Calculated properties

* Ni2V8O15 in #15: DFT (r2SCAN) ΔEf -2.43 eV/atom
* TbTh2Si2 in #127: DFT (r2SCAN) ΔEf -0.72 eV/atom